First-principles data

| Compound | Space group | Case | Theory | (+/0) defect level above the top of the valence band [eV] | (+/0) defect level below the bottom of the conduction band [eV] |
|---|---|---|---|---|---|
| SrHfSi₃O₉ | P6̄c2 | Si_Hf | r2SCAN with HSE06 band edges | 1.19 | 5.36 |